hybrid DFT (HSE06) gives the Nb_Hf–Lu_Hf complex in m-HfO₂ (charge +1, spin 1/2, about C1 symmetry, nucleus: O with 3 Hf at 2.03 to 2.16 Å, 2.74 Å from the atom with the most spin) a smallest-magnitude principal value of the ¹⁷O hyperfine tensor of 0.17 MHz, an intermediate-magnitude principal value of the ¹⁷O hyperfine tensor of 0.56 MHz, a ¹⁷O principal hyperfine coupling constant (largest in magnitude) of -31.7 MHz and a core correction A1c to the ¹⁷O Fermi-contact hyperfine coupling of 8.99 MHz.
hybrid DFT (HSE06) predicts that the Cuᵢ–Ca_Al complex in α-Al₂O₃ [R3̄c, #167] (charge +2, spin 1, about C1 symmetry, nucleus: O with 1 Cu at 1.92 Å and 4 Al at 1.93 to 2.13 Å, 1.92 Å from the atom with the most spin) has a smallest-magnitude principal value of the ¹⁷O hyperfine tensor of -4.10 MHz, an intermediate-magnitude principal value of the ¹⁷O hyperfine tensor of -4.16 MHz, a ¹⁷O principal hyperfine coupling constant (largest in magnitude) of -47.8 MHz and a core correction A1c to the ¹⁷O Fermi-contact hyperfine coupling of 11.4 MHz.